Simulation summary

PBEsol+D3 predicts that CaSr<sub>2</sub>SbCl<sub>3</sub> in P4/mmm has a bulk modulus B<sub>0</sub> of 33 GPa.